First-principles data

rhombohedral BiFeO₃, -2% (112̄0) biaxial strain by r2SCAN → net magnetization 0.00 μ_B/atom [measured: BiFeO3 (perovskite): saturation moment per atom = 0.01 μB (in a saturating field, 5 K, weak ferromagnetism of canted antiferromagnet, epitaxial film, SQUID magnetometry)]
triclinic C₆H₈Cl₆Cu₂N₄ in P1̄, -2.4% (001) biaxial strain by M11 (remark: not the ground state) → net magnetization 0.08 μ_B/atom
monoclinic FeCoMn₄ in P2₁/m by PBEsol (remark: doubtful) → net magnetization 0.06 μ_B/atom
tetragonal Mn₂FeAl₃ in P4/mmm, (001)-plane biaxial strain: +2%, cell clamped out of plane by SOGGA → net magnetization 0.00 μ_B/atom
rhombohedral Sc₂Fe₃Ir in R3̄m, 120° magnetically ordered state by PBEsol → net magnetization 0.00 μ_B/atom
orthorhombic CoPt₂ in Immm, AFM ↑↑↓↓ by PBEsol → net magnetization 0.00 μ_B/atom
fcc Ni by PBEsol+SOC → net magnetization 0.60 μ_B/atom [measured: saturation moment per atom = 0.604 μB (fcc)]
trigonal RbNaRhF₆ in P312 by HISS → net magnetization 0.11 μ_B/atom
cubic Sr₂FeZnO₆ in Fm3̄m by WC → net magnetization 0.40 μ_B/atom
Rb2AgNiF6 in Fm-3m by AM05 → net magnetization 0.10 μ_B/atom
tetragonal Fe₃Ni₂ in P4/mmm, ε_[100] = +0.8%, uniaxial by r2SCAN → net magnetization 1.96 μ_B/atom [measured: unstrained Fe0.6Ni0.4 (alloy, Fm-3m): saturation moment per atom = 1.82 μB]
Mn2CoAl in F-43m, +1.5% biaxial strain in the (110) plane, other dimensions held by HSE06 → net magnetization 2.02 μ_B/atom [measured: unstrained Mn2CoAl (inverse Heusler, F-43m): saturation moment per atom = 0.5 μB]